Calculated properties

rhombohedral Ca2PI [R-3m, #166] | PBE | lowest optical phonon at the zone centre (negative if imaginary): 61.54 cm⁻¹ | mean electronic relative permittivity: 5.923 | long-wavelength refractive index (mean over directions): 2.434